{"compound": "Sn8Ru3Mn", "space_group": "#89", "method": "MACE-MPA-0 (machine-learned potential)", "remark": "doubtful: the cell and its end members may not have kept one structure", "formation energy referenced to the I4/mcm phases of MnSn2 and RuSn2 [meV/atom]": -11.14}